Calculated properties

According to r2SCAN on HSE06 geometries, C$_\text{N}$–Ge$_\text{Al}$ in AlN (charge -1, spin 1/2, about Cs symmetry, nucleus: Al with 4 N at 1.87 to 1.91 Å, 2.95 Å from the atom with the most spin, mean of 2 alike) (remark: this charge is never the stable one) has a quadrupole coupling eQVzz/h of ²⁷Al of -3.50 MHz and a net spin on the atom (in its Voronoi cell) of 0.028 electrons.